Computed values

| compound | symmetry | functional | volume [Å³ per atom] |
|---|---|---|---|
| V3Se2S4 | P3m1 | r²SCAN+rVV10 | 19.1 |
| KBeGaBr4 | P21/m | r²SCAN+rVV10 | 28.7 |
| Na4SrGe2Se6 | C2 | r²SCAN+rVV10 | 25.6 |
| Hf2ZrNi2Pd2P4 | Pm | DFT (r2SCAN) | 15.6 |
| C7H8N2O8 | P-1 | r²SCAN+rVV10 | 8.9 |
| CoSn3(PO4)4 | Pm | r²SCAN+U | 12.8 |
| La2PdAu | Pmc21 | DFT (r2SCAN) | 26.6 |
| KCeP4O12 | P21 | r²SCAN+U | 14.0 |
| InPo | P63/mmc | r²SCAN+rVV10 | 38.1 |
| Ce2TiReN6 | P21/c | DFT (r2SCAN) | 11.8 |
| Y6SnTe5 | C2/m | r²SCAN+rVV10 | 29.2 |
| BaY3Ir | P21/m | DFT (r2SCAN) | 33.1 |